First-principles data

According to GGA-PBEsol, hexagonal MgCdZnS3 in P6_3mc has a CBM effective mass of 0.17 m_0.

According to vdW-DF2, monoclinic K4InBr2Cl3 in C2/m (remark: doubtful) has a CBM effective mass of 0.70 m_0.

According to GGA-PBEsol, Zr3MoN6 in Cmc21 has a CBM effective mass of 0.90 m_0.

According to TPSS, monoclinic ordered Ba0.5Sr0.25Ca0.25Te in P2/m (remark: doubtful) has a CBM effective mass of 0.36 m_0.

According to GGA-PBEsol, MgZnGeSiO6 in Cc has a CBM effective mass of 0.38 m_0.

At the WC level, cubic thallium hexafluorogermanate in Fm-3m shows a CBM effective mass of 0.57 m_0.

At the GGA-PBEsol level, triclinic Ag6Ga4Al2Se5S7 in P1 shows a CBM effective mass of 0.13 m_0.

At the HLE16 level, monoclinic Pb12S10TeSe in C2/m (remark: doubtful) shows a CBM effective mass of 0.25 m_0.

According to LDA, orthorhombic CaThBr6 in Pmma has a CBM effective mass of 3.16 m_0.

According to HISS, cubic CsVCl6 in F-43m has a CBM effective mass of 3.43 m_0.

At the vdW-DF2 level, rhombohedral ordered Na0.25Li0.75AuBr2 in R-3m shows a CBM effective mass of 0.42 m_0.

According to r²SCAN, monoclinic Sr4Li4Cu3AgO8 in Pm has a CBM effective mass of 1.16 m_0.

According to GGA-PBEsol, tetragonal ordered Ga0.8Al0.2P0.8As0.2 in I-4m2 has a CBM effective mass of 0.36 m_0.

According to r2SCAN+D3(BJ), NaTaOCl4 in C2/m has a CBM effective mass of 1.21 m_0.

At the GGA-PBEsol level, CaSn2Te3 in P-3m1 shows a CBM effective mass of 0.15 m_0.

According to GGA-PBEsol, orthorhombic ordered Sc0.2In0.2Ga0.2Al0.4N in C222_1 (remark: doubtful: it relaxed to a cell whose proportions differ from the given one's by over 8%) has a CBM effective mass of 0.30 m_0.

At the r²SCAN level, Rb2InBiBr6 in R3 shows a CBM effective mass of 0.43 m_0.

According to GGA-PBEsol, monoclinic InAl3Ga2PAs5 in Cm has a CBM effective mass of 0.07 m_0.

At the HISS level, MoSSe in R3m shows a CBM effective mass of 0.57 m_0.

At the HSE06 level, triclinic ordered AgAl0.25Ga0.75Se2 in P1 shows a CBM effective mass of 0.13 m_0.

According to HSE06+D3, a sheet of C3NH5Br in P-1 (1 layer) (remark: doubtful) has a CBM effective mass of 2.01 m_0.

According to GGA-PBEsol, monoclinic ordered Cs0.5Rb0.5InO in Cm has a CBM effective mass of 0.41 m_0.

At the r²SCAN level, yavapaiite-type BaHfP2O8 shows a CBM effective mass of 1.11 m_0.

At the GGA-PBEsol level, Rb8SiGeO8 in P1 shows a CBM effective mass of 0.40 m_0.